Computed values

TDMAH adsorbed on clean Pt(111), coverage 0.94 per nm², intact; rev-vdW-DF2; shortest adsorbate–surface Hf–Pt distance: 2.82 Å